DFT results

Compound & Space group & Theory & Result \\
\hline
MgV3Ru4 & P4/mmm & DFT (r2SCAN) & resistivity times mean free path along worst axis 111 ×10⁻¹⁶ Ω m²; spin polarisation of current 11 % \\
La2Ir2Ge & C2/c & DFT (r2SCAN) & resistivity times mean free path along worst axis 33.0 ×10⁻¹⁶ Ω m² \\
Ca2Pd5In & I4/mmm & DFT (r2SCAN) & resistivity times mean free path along worst axis 24.8 ×10⁻¹⁶ Ω m² \\
Y3Au4Ga7 & C2/m & DFT (r2SCAN) & resistivity times mean free path along worst axis 36.8 ×10⁻¹⁶ Ω m² \\
Ba5SrMg6 & Immm & DFT (r2SCAN) & resistivity times mean free path along worst axis 24.9 ×10⁻¹⁶ Ω m² \\
VRh4Pt & Cmmm & DFT (r2SCAN) & resistivity times mean free path along worst axis 13.1 ×10⁻¹⁶ Ω m² \\
Fe5Rh6Zn & Immm & DFT (r2SCAN) & resistivity times mean free path along worst axis 18.5 ×10⁻¹⁶ Ω m²; spin polarisation of current 75 % \\
Ca7Pd3 & P63mc & DFT (r2SCAN) & resistivity times mean free path along worst axis 39.2 ×10⁻¹⁶ Ω m² \\